Simulation summary

According to r²SCAN, MoW6 (21-31) in R-3, No. 148 has a work function of 4.79 eV.

According to r²SCAN, InCa2N (021) in Cmcm, No. 63 has a work function of 2.58 eV.